Task: estimate the LAK on r2SCAN geometries result for a Zn atom (bonded to 3 O and 1 H; to 4 O without the defect; 1.78 Å from the defect) at an O vacancy holding one H (charge +1; as H on metal; the missing O was bonded to 4 Zn; nearest metals Zn at 1.9 Å, Zn at 2.0 Å, Zn at 2.0 Å, Zn at 2.6 Å and In at 3.0 Å) in amorphous In-Zn oxide (In:Zn = 1:5) (remark: such values missed their lab check; a learned potential made the glass).
Answer: ⁶⁷Zn quadrupole coupling constant (C_Q) -26.8 MHz

Task: estimate the HSE06 on r2SCAN geometries result for a Zn atom (bonded to 4 O; 2.77 Å from the defect) at an O vacancy holding one H (charge -1; as H on metal; the missing O was bonded to 4 Zn; nearest metals Zn at 1.6 Å, Zn at 1.6 Å, Zn at 1.8 Å, Zn at 2.1 Å and Zn at 3.3 Å) in a-In-Zn-O (cation ratio In:Zn = 1:2) (remark: such values missed their lab check; a learned potential made the glass; it may ionize in a larger cell; metals trap two of the electrons, and in HSE06 such forms are almost never as stable as charge +1).
Answer: ⁶⁷Zn quadrupole coupling constant (C_Q) 16.1 MHz

Task: estimate the DFT-r2SCAN result for a Zn atom (bonded to 4 O; 3.52 Å from the defect) at interstitial H (charge +1; as a hydroxyl; nearest metals Zn at 2.2 Å, Zn at 2.4 Å, Ga at 2.4 Å, In at 2.7 Å and Zn at 2.8 Å) in amorphous mixed oxide of indium, gallium and zinc in the atomic proportions 1:3:6 (remark: such values missed their lab check; a learned potential made the glass).
Answer: ⁶⁷Zn quadrupole coupling constant (C_Q) -30.3 MHz and EFG asymmetry parameter η 0.53

Q: What does DFT-r2SCAN give for a Zn atom (bonded to 4 O at 1.84 to 2.32 Å) in a-Ga-Zn-O (cation ratio Ga:Zn = 1:2) (quenched, defect-free, sample ID 3) (remark: such values missed their lab check; a learned potential made the glass; the sign means little, as η is near 1)?
A: The ⁶⁷Zn quadrupole coupling constant (C_Q) is 37.8 MHz and the EFG asymmetry parameter η is 0.97.

Q: What does DFT-r2SCAN give for a Zn atom (bonded to 4 O; 2.40 Å from the defect) at an O vacancy holding two H (charge +2; as one H on metal and a hydroxyl; the missing O was bonded to 2 Ga and 1 Zn; nearest metals Ga at 1.7 Å, Ga at 1.9 Å, Zn at 2.3 Å, Zn at 2.7 Å and Ga at 3.4 Å) in a-Ga-Zn-O (cation ratio Ga:Zn = 1:1) (remark: such values missed their lab check; a learned potential made the glass)?
A: The ⁶⁷Zn quadrupole coupling constant (C_Q) is 18.2 MHz and the EFG asymmetry parameter η is 0.82.

Q: What does DFT-r2SCAN give for a Zn atom (bonded to 4 O; 3.13 Å from the defect) at an O vacancy (charge 0; the missing O was bonded to 5 Zn; nearest metals Zn at 1.9 Å, Zn at 2.0 Å, Zn at 2.1 Å, Zn at 2.4 Å and Zn at 2.6 Å) in amorphous Ga-Zn oxide (Ga:Zn = 1:5) (remark: such values missed their lab check; a learned potential made the glass)?
A: The ⁶⁷Zn quadrupole coupling constant (C_Q) is 20.2 MHz and the EFG asymmetry parameter η is 0.11.

Q: What does DFT-r2SCAN give for a Zn atom (bonded to 4 O; to 5 O without the defect; 3.36 Å from the defect) at an O vacancy holding two H (charge 0; as two H on metals; the missing O was bonded to 2 In and 2 Zn; nearest metals In at 2.0 Å, Zn at 2.0 Å, Zn at 2.2 Å, In at 2.7 Å and Ga at 3.3 Å) in amorphous phase of InGaZnO4 (3 K/ps quench) (remark: such values missed their lab check; a learned potential made the glass)?
A: The ⁶⁷Zn quadrupole coupling constant (C_Q) is -26.6 MHz and the EFG asymmetry parameter η is 0.44.

Q: What does LAK on r2SCAN geometries give for a Zn atom (bonded to 4 O; 3.16 Å from the defect) at an O vacancy (charge +2; the missing O was bonded to 2 In and 1 Zn; nearest metals Zn at 2.4 Å, Zn at 2.6 Å, In at 2.7 Å, In at 3.0 Å and In at 3.1 Å) in amorphous mixed oxide of indium, gallium and zinc in the atomic proportions 2:1:3 (remark: such values missed their lab check; a learned potential made the glass)?
A: The ⁶⁷Zn quadrupole coupling constant (C_Q) is 19.8 MHz.

Task: estimate the HSE06 on r2SCAN geometries result for a Zn atom (bonded to 4 O at 1.90 to 2.04 Å) in a-Ga-Zn-O (cation ratio Ga:Zn = 2:1) (quenched, defect-free, sample ID 7) (remark: such values missed their lab check; a learned potential made the glass).
Answer: ⁶⁷Zn quadrupole coupling constant (C_Q) 25.1 MHz

Task: estimate the HSE06 on r2SCAN geometries result for a Zn atom (bonded to 4 O; 3.63 Å from the defect) at interstitial H (charge -1; as a hydroxyl; nearest metals Zn at 2.5 Å, Zn at 2.5 Å, Zn at 2.5 Å, Zn at 2.8 Å and Ga at 3.2 Å) in amorphous mixed oxide of indium, gallium and zinc in the atomic proportions 1:1:4 (remark: such values missed their lab check; a learned potential made the glass; it may ionize in a larger cell; metals trap two of the electrons, and in HSE06 such forms are almost never as stable as charge +1; the sign means little, as η is near 1).
Answer: ⁶⁷Zn quadrupole coupling constant (C_Q) 13.9 MHz

Q: What does DFT-r2SCAN give for a Zn atom (bonded to 4 O; 3.43 Å from the defect) at interstitial H (charge -1; as a hydroxyl; nearest metals Ga at 2.3 Å, In at 2.7 Å, In at 2.8 Å, In at 3.1 Å and Ga at 3.2 Å) in amorphous mixed oxide of indium, gallium and zinc in the atomic proportions 2:3:1 (remark: such values missed their lab check; a learned potential made the glass; it may ionize in a larger cell; metals trap two of the electrons, and in HSE06 such forms are almost never as stable as charge +1; the sign means little, as η is near 1)?
A: The ⁶⁷Zn quadrupole coupling constant (C_Q) is 26.5 MHz and the EFG asymmetry parameter η is 0.93.

Q: What does LAK on r2SCAN geometries give for a Zn atom (with a share of the trapped electrons; neighbours O at 1.96, 2.03 and 2.06 Å; nearest metal Zn at 2.50 Å; 1.63 Å from the defect) at an O vacancy (charge 0; the missing O was bonded to 1 In and 2 Zn; nearest metals Zn at 1.6 Å, Zn at 1.6 Å, In at 2.1 Å, Zn at 2.8 Å and In at 3.0 Å) in amorphous mixed oxide of indium, gallium and zinc in the atomic proportions 1:1:2 (remark: such values missed their lab check; a learned potential made the glass)?
A: The ⁶⁷Zn quadrupole coupling constant (C_Q) is 18.8 MHz and the EFG asymmetry parameter η is 0.49.

Q: What does LAK on r2SCAN geometries give for a Zn atom (bonded to 4 O; 2.43 Å from the defect) at interstitial H (charge -1; as a hydroxyl; nearest metals Zn at 2.4 Å, Zn at 2.7 Å, Zn at 2.7 Å, In at 2.8 Å and In at 2.9 Å) in a-In-Zn-O (cation ratio In:Zn = 1:3) (remark: such values missed their lab check; a learned potential made the glass; it may ionize in a larger cell; metals trap two of the electrons, and in HSE06 such forms are almost never as stable as charge +1; includes a lasting rearrangement of the glass; the sign means little, as η is near 1)?
A: The ⁶⁷Zn quadrupole coupling constant (C_Q) is -20.1 MHz.

Task: estimate the LAK on r2SCAN geometries result for a Zn atom (bonded to 3 O; to 4 O without the defect; 2.40 Å from the defect) at an O vacancy with one H 2.8 Å away (charge -1; as H on metal; the missing O was bonded to 3 In; the metals nearest to the vacant site are In at 1.4 Å, Zn at 2.0 Å, Zn at 2.4 Å, In at 2.5 Å and Zn at 3.2 Å) in a-In-Zn-O (cation ratio In:Zn = 2:1) (remark: such values missed their lab check; a learned potential made the glass; the structure isn't a minimum in HSE06; it may ionize in a larger cell; metals trap two of the electrons, and in HSE06 such forms are almost never as stable as charge +1).
Answer: ⁶⁷Zn quadrupole coupling constant (C_Q) 40.8 MHz